First-principles data

We ran r2SCAN+rVV10 on amorphous Zr66Al22Ti12 oxide (remark: a learned potential made the glass) and found that its Born effective charge averaged over Al atoms is 3.11 e, its Born effective charge averaged over O atoms is -2.46 e, its Born effective charge averaged over Ti atoms is 4.73 e and its Born effective charge averaged over Zr atoms is 5.12 e. We ran r2SCAN+rVV10 on a-Ti-Zr-Te-O (cation ratio Ti:Zr:Te = 35:6:59) (remark: a learned potential made the glass) and found that its Born effective charge averaged over O atoms is -2.39 e, its Born effective charge averaged over Te atoms is 4.47 e, its Born effective charge averaged over Ti atoms is 5.24 e and its Born effective charge averaged over Zr atoms is 5.53 e. We ran r2SCAN+rVV10 on amorphous silicon lanthanum magnesium oxide (La/(Si+La+Mg) = 0.25, Mg/(Si+La+Mg) = 0.23) (remark: a learned potential made the glass) and found that its Born effective charge averaged over La atoms is 3.93 e, its Born effective charge averaged over Mg atoms is 2.05 e, its Born effective charge averaged over O atoms is -1.88 e and its Born effective charge averaged over Si atoms is 3.14 e. When a-Se-Sb-S (40 at.% Sb and 13 at.% S, balance Se) is calculated with r2SCAN+rVV10 (remark: a learned potential made the glass), the Born effective charge averaged over S atoms is -2.36 e, the Born effective charge averaged over Sb atoms is 3.29 e and the Born effective charge averaged over Se atoms is -2.15 e. When amorphous Si84Zr16 oxynitride with 79% N is calculated with r2SCAN+rVV10 (remark: a learned potential made the glass), the Born effective charge averaged over N atoms is -2.52 e, the Born effective charge averaged over O atoms is -2.16 e, the Born effective charge averaged over Si atoms is 3.32 e and the Born effective charge averaged over Zr atoms is 4.48 e. We ran r2SCAN+rVV10 on amorphous Sn60Ga31W9 oxide (remark: a learned potential made the glass) and found that its Born effective charge averaged over Ga atoms is 3.17 e, its Born effective charge averaged over O atoms is -2.07 e, its Born effective charge averaged over Sn atoms is 4.15 e and its Born effective charge averaged over W atoms is 5.72 e. We ran r2SCAN+rVV10 on amorphous Ti54Nb26Bi20 oxide (remark: a learned potential made the glass) and found that its Born effective charge averaged over Bi atoms is 4.70 e, its Born effective charge averaged over Nb atoms is 6.24 e, its Born effective charge averaged over O atoms is -2.65 e and its Born effective charge averaged over Ti atoms is 5.24 e. When amorphous Ge25Sb14Ga6Se55 is calculated with r2SCAN+rVV10 (remark: a learned potential made the glass), the Born effective charge averaged over Ga atoms is 2.62 e, the Born effective charge averaged over Ge atoms is 2.19 e, the Born effective charge averaged over Sb atoms is 2.64 e and the Born effective charge averaged over Se atoms is -1.95 e.